Computed values

| Compound | System | Functional | Remark | Result |
|---|---|---|---|---|
| non-crystalline In–Ga–Zn oxide with [In]:[Ga]:[Zn] = 1:3:2 | O atom (bonded to 3 Ga at 1.84 to 1.89 Å), defect-free, melt-quenched sample 5 | LAK on r2SCAN geometries | such values missed their lab check; a learned potential made the glass | NQCC C_Q for ¹⁷O 4.96 MHz |
| non-crystalline In–Ga–Zn oxide with [In]:[Ga]:[Zn] = 5:1:3 | O atom (bonded to 3 In and 1 Zn; 3.67 Å from the defect) at interstitial H (charge -1; as a hydroxyl; nearest metals Zn at 2.4 Å, In at 2.6 Å, Zn at 2.6 Å, In at 2.7 Å and Zn at 2.9 Å) | r2SCAN meta-GGA | such values missed their lab check; a learned potential made the glass; it may ionize in a larger cell; metals trap two of the electrons, and in HSE06 such forms are almost never as stable as charge +1; includes a lasting rearrangement of the glass | NQCC C_Q for ¹⁷O -2.45 MHz; EFG tensor asymmetry 0.85 |
| a-InZnO (In:Zn = 1:5) | O atom (bonded to 1 In and 3 Zn; 3.26 Å from the defect) at an O vacancy (charge 0; the missing O was bonded to 1 In and 4 Zn; nearest metals Zn at 1.7 Å, Zn at 1.7 Å, In at 2.3 Å, Zn at 2.3 Å and Zn at 2.4 Å) | r2SCAN meta-GGA | such values missed their lab check; a learned potential made the glass; it may ionize in a larger cell | NQCC C_Q for ¹⁷O 2.23 MHz; EFG tensor asymmetry 0.49 |
| amorphous InGaZnO4 quenched at 270 K/ps | O atom (bonded to 1 In, 1 Ga and 1 Zn; 2.83 Å from the defect) at interstitial H (charge -1; as H on metal; nearest metals Zn at 1.7 Å, In at 1.8 Å, Ga at 2.5 Å, Zn at 3.3 Å and Zn at 3.3 Å) | r2SCAN meta-GGA | such values missed their lab check; a learned potential made the glass; usually not the lowest form at this charge | NQCC C_Q for ¹⁷O 5.15 MHz; EFG tensor asymmetry 0.61 |
| a-InZnO (In:Zn = 1:1) | O atom (bonded to 2 In and 2 Zn; 3.34 Å from the defect) at interstitial H (charge -1; as a hydroxyl; nearest metals In at 2.6 Å, Zn at 2.6 Å, In at 2.6 Å, Zn at 2.7 Å and In at 2.9 Å) | HSE06 on r2SCAN geometries | such values missed their lab check; a learned potential made the glass; it may ionize in a larger cell; metals trap two of the electrons, and in HSE06 such forms are almost never as stable as charge +1 | NQCC C_Q for ¹⁷O 1.30 MHz |
| a-InZnO (In:Zn = 1:3) | O atom (bonded to 1 In and 3 Zn at 1.94 to 2.18 Å), defect-free, melt-quenched sample 1 | r2SCAN meta-GGA | such values missed their lab check; a learned potential made the glass | NQCC C_Q for ¹⁷O 3.29 MHz; EFG tensor asymmetry 0.38 |
| amorphous In-Ga-Zn oxide (In:Ga:Zn = 3:1:2) | O atom (bonded to 2 In and 1 Ga; 3.76 Å from the defect) at interstitial H (charge -1; as a hydroxyl; nearest metals In at 2.6 Å, In at 2.7 Å, In at 3.0 Å, In at 3.0 Å and In at 3.1 Å) | LAK on r2SCAN geometries | such values missed their lab check; a learned potential made the glass; the structure isn't a minimum in HSE06; it may ionize in a larger cell; metals trap two of the electrons, and in HSE06 such forms are almost never as stable as charge +1; includes a lasting rearrangement of the glass | NQCC C_Q for ¹⁷O 3.05 MHz |
| a-InGaO (In:Ga = 3:1) | O atom (bonded to 3 In at 2.06 to 2.14 Å), defect-free, melt-quenched sample 3 | LAK on r2SCAN geometries | such values missed their lab check; a learned potential made the glass | NQCC C_Q for ¹⁷O 3.46 MHz |
| non-crystalline In–Ga–Zn oxide with [In]:[Ga]:[Zn] = 10:1:1 | O atom (bonded to 4 In at 2.16 to 2.29 Å), defect-free, melt-quenched sample 1 | r2SCAN with semicore states | such values missed their lab check; a learned potential made the glass | NQCC C_Q for ¹⁷O -1.70 MHz |
| a-InZnO (In:Zn = 5:1) | O atom (bonded to 2 In and 2 Zn; 3.60 Å from the defect) at an O vacancy (charge +2; the missing O was bonded to 4 In; nearest metals In at 2.1 Å, In at 2.2 Å, In at 2.4 Å, In at 2.8 Å and In at 3.6 Å) | LAK on r2SCAN geometries | such values missed their lab check; a learned potential made the glass | NQCC C_Q for ¹⁷O -3.69 MHz |
| non-crystalline In2O3 | O atom (bonded to 3 In; 3.48 Å from the defect) at an O vacancy holding one H (charge +1; as H on metal; the missing O was bonded to 3 In; nearest metals In at 2.1 Å, In at 2.3 Å, In at 3.1 Å, In at 3.7 Å and In at 3.9 Å) | LAK on r2SCAN geometries | such values missed their lab check; a learned potential made the glass; includes a lasting rearrangement of the glass | NQCC C_Q for ¹⁷O -4.66 MHz |
| amorphous In-Ga-Zn oxide (In:Ga:Zn = 2:1:3) | O atom (bonded to 1 In, 1 Ga and 1 Zn at 1.86 to 2.17 Å), defect-free, quenched sample 1 | r2SCAN meta-GGA | such values missed their lab check; a learned potential made the glass | NQCC C_Q for ¹⁷O 2.87 MHz; EFG tensor asymmetry 0.52 |
| non-crystalline In–Ga–Zn oxide with [In]:[Ga]:[Zn] = 1:1:2 | O atom (bonded to 1 In, 2 Ga and 1 Zn; 3.45 Å from the defect) at interstitial H (charge +1; as a hydroxyl; nearest metals Ga at 2.5 Å, Zn at 2.6 Å, Zn at 2.6 Å, Ga at 2.7 Å and In at 2.7 Å) | LAK on r2SCAN geometries | such values missed their lab check; a learned potential made the glass | NQCC C_Q for ¹⁷O 3.16 MHz |
| amorphous Ga-Zn oxide (Ga:Zn = 5:1) | O atom (bonded to 2 Ga and 1 Zn at 1.82 to 2.09 Å), defect-free, quenched sample 2 | r2SCAN with semicore states | such values missed their lab check; a learned potential made the glass | NQCC C_Q for ¹⁷O 5.86 MHz |
| non-crystalline In–Ga–Zn oxide with [In]:[Ga]:[Zn] = 1:1:4 | O atom (bonded to 1 Ga and 3 Zn at 1.82 to 2.13 Å), defect-free, melt-quenched sample 3 | r2SCAN with semicore states | such values missed their lab check; a learned potential made the glass; the sign means little, as η is near 1 | NQCC C_Q for ¹⁷O 2.72 MHz |
| amorphous In-Ga oxide (In:Ga = 2:1) | O atom (bonded to 4 In; 3.32 Å from the defect) at an O vacancy holding one H (charge -1; as H on metal; the missing O was bonded to 2 In and 1 Ga; nearest metals In at 1.8 Å, In at 2.2 Å, Ga at 2.9 Å, Ga at 3.2 Å and Ga at 3.2 Å) | HSE06 on r2SCAN geometries | such values missed their lab check; a learned potential made the glass; it may ionize in a larger cell; metals trap two of the electrons, and in HSE06 such forms are almost never as stable as charge +1 | NQCC C_Q for ¹⁷O -2.02 MHz |
| non-crystalline In–Ga–Zn oxide with [In]:[Ga]:[Zn] = 4:1:1 | O atom (bonded to 4 In at 2.17 to 2.53 Å), defect-free, melt-quenched sample 1 | r2SCAN meta-GGA | such values missed their lab check; a learned potential made the glass | NQCC C_Q for ¹⁷O 5.53 MHz; EFG tensor asymmetry 0.18 |
| a-GaZnO (Ga:Zn = 2:1) | O atom (bonded to 2 Ga and 1 Zn at 1.81 to 1.93 Å), defect-free, melt-quenched sample 2 | HSE06 on r2SCAN geometries | such values missed their lab check; a learned potential made the glass | NQCC C_Q for ¹⁷O 6.07 MHz |
| non-crystalline In–Ga–Zn oxide with [In]:[Ga]:[Zn] = 2:1:1 | O atom (bonded to 2 In, 1 Ga and 1 Zn at 1.87 to 2.43 Å), defect-free, melt-quenched sample 3 | LAK on r2SCAN geometries | such values missed their lab check; a learned potential made the glass | NQCC C_Q for ¹⁷O -2.48 MHz |
| amorphous In-Ga oxide (In:Ga = 1:5) | O atom (bonded to 1 In and 2 Ga; 3.10 Å from the defect) at an O vacancy (charge 0; the missing O was bonded to 4 Ga; nearest metals Ga at 1.3 Å, Ga at 1.6 Å, Ga at 2.3 Å, Ga at 2.3 Å and Ga at 3.4 Å) | r2SCAN meta-GGA | such values missed their lab check; a learned potential made the glass | NQCC C_Q for ¹⁷O 5.48 MHz; EFG tensor asymmetry 0.07 |
| a-GaZnO (Ga:Zn = 1:1) | O atom (bonded to 2 Ga and 1 Zn at 1.79 to 1.95 Å), defect-free, melt-quenched sample 1 | r2SCAN with semicore states | such values missed their lab check; a learned potential made the glass | NQCC C_Q for ¹⁷O 5.26 MHz |
| non-crystalline In–Ga–Zn oxide with [In]:[Ga]:[Zn] = 2:2:1 | O atom (bonded to 2 In and 2 Ga; to 1 In and 2 Ga without the defect; 3.95 Å from the defect) at interstitial H (charge +1; as a hydroxyl; nearest metals Ga at 2.3 Å, Zn at 2.5 Å, Zn at 2.9 Å, In at 3.0 Å and In at 3.1 Å) | HSE06 on r2SCAN geometries | such values missed their lab check; a learned potential made the glass | NQCC C_Q for ¹⁷O -2.37 MHz |
| a-InGaO (In:Ga = 1:2) | O atom (bonded to 3 Ga at 1.83 to 2.02 Å), defect-free, melt-quenched sample 1 | r2SCAN meta-GGA | such values missed their lab check; a learned potential made the glass | NQCC C_Q for ¹⁷O 5.18 MHz; EFG tensor asymmetry 0.35 |
| a-GaZnO (Ga:Zn = 1:2) | O atom (bonded to 1 Ga and 3 Zn; 2.72 Å from the defect) at an O vacancy (charge 0; the missing O was bonded to 1 Ga and 3 Zn; nearest metals Zn at 1.5 Å, Ga at 1.7 Å, Zn at 2.0 Å, Zn at 3.1 Å and Zn at 3.2 Å) | r2SCAN meta-GGA | such values missed their lab check; a learned potential made the glass | NQCC C_Q for ¹⁷O -1.56 MHz; EFG tensor asymmetry 0.44 |
| non-crystalline In–Ga–Zn oxide with [In]:[Ga]:[Zn] = 4:2:3 | O atom (bonded to 2 In and 1 Zn at 1.94 to 2.16 Å), defect-free, melt-quenched sample 1 | HSE06 on r2SCAN geometries | such values missed their lab check; a learned potential made the glass; the sign means little, as η is near 1 | NQCC C_Q for ¹⁷O 3.16 MHz |
| non-crystalline In–Ga–Zn oxide with [In]:[Ga]:[Zn] = 1:4:1 | O atom (bonded to 1 In and 2 Ga; 3.85 Å from the defect) at an O vacancy holding one H (charge -1; as H on metal; the missing O was bonded to 1 In and 2 Ga; nearest metals Ga at 1.5 Å, In at 1.6 Å, Ga at 2.3 Å, Ga at 3.3 Å and Zn at 3.6 Å) | HSE06 on r2SCAN geometries | such values missed their lab check; a learned potential made the glass; metals trap two of the electrons, and in HSE06 such forms are almost never as stable as charge +1 | NQCC C_Q for ¹⁷O 7.18 MHz |
| non-crystalline In–Ga–Zn oxide with [In]:[Ga]:[Zn] = 5:1:6 | O atom (bonded to 3 In and 1 Zn; 2.93 Å from the defect) at interstitial H (charge -1; as H on metal; nearest metals Zn at 1.7 Å, Zn at 1.8 Å, In at 2.6 Å, In at 2.9 Å and Ga at 3.0 Å) | r2SCAN meta-GGA | such values missed their lab check; a learned potential made the glass; usually not the lowest form at this charge | NQCC C_Q for ¹⁷O 4.22 MHz; EFG tensor asymmetry 0.61 |
| non-crystalline Ga2O3 | O atom (bonded to 3 Ga; 3.85 Å from the defect) at an O vacancy (charge 0; the missing O was bonded to 3 Ga; nearest metals Ga at 1.7 Å, Ga at 1.9 Å, Ga at 3.1 Å, Ga at 3.2 Å and Ga at 3.7 Å) | LAK on r2SCAN geometries | such values missed their lab check; a learned potential made the glass; includes a lasting rearrangement of the glass | NQCC C_Q for ¹⁷O 5.62 MHz |
| non-crystalline In–Ga–Zn oxide with [In]:[Ga]:[Zn] = 2:3:1 | O atom (bonded to 2 In and 1 Ga at 1.89 to 2.13 Å), defect-free, melt-quenched sample 1 | r2SCAN meta-GGA | such values missed their lab check; a learned potential made the glass | NQCC C_Q for ¹⁷O 5.11 MHz; EFG tensor asymmetry 0.59 |
| non-crystalline In–Ga–Zn oxide with [In]:[Ga]:[Zn] = 1:2:1 | O atom (bonded to 1 Ga and 2 Zn; 3.21 Å from the defect) at an O vacancy holding two H (charge +2; as one H on metal and a hydroxyl; the missing O was bonded to 1 In, 2 Ga and 1 Zn; nearest metals Zn at 1.8 Å, In at 2.0 Å, Ga at 2.4 Å, Ga at 2.8 Å and Ga at 3.2 Å) | LAK on r2SCAN geometries | such values missed their lab check; a learned potential made the glass; includes a lasting rearrangement of the glass | NQCC C_Q for ¹⁷O 4.63 MHz |
| non-crystalline In–Ga–Zn oxide with [In]:[Ga]:[Zn] = 3:1:1 | O atom (bonded to 4 In at 2.11 to 2.40 Å), defect-free, melt-quenched sample 3 | r2SCAN with semicore states | such values missed their lab check; a learned potential made the glass | NQCC C_Q for ¹⁷O 3.00 MHz |